Computed values

rutile TiO2 with 1 Pb for Ti and 2 Ta for Ti in 16 formula units, lowest arrangement found, stress-free, space group P1 by r2SCAN+rVV10 (remark: not checked against measurements; the rutile cell can't hold a distortion that may lower it) -> maximum displacement of oxygen atoms from their ideal sites 0.46 angstrom
Sn-substituted perovskite BaZrO3 (2 Sn on Zr sites per 8 formula units), one quasi-random cell, stress-free, space group P4/mmm by r2SCAN+rVV10 (remark: not checked against measurements; its symmetry isn't settled) -> maximum displacement of oxygen atoms from their ideal sites 0.02 angstrom
Ba-substituted perovskite SrTiO3 (4 Ba on Sr sites per 8 formula units), one quasi-random cell, (110) film at 0% biaxial strain, space group Cc by r2SCAN+rVV10 (remark: not checked against measurements; for one orientation of the dopants) -> maximum displacement of oxygen atoms from their ideal sites 0.06 angstrom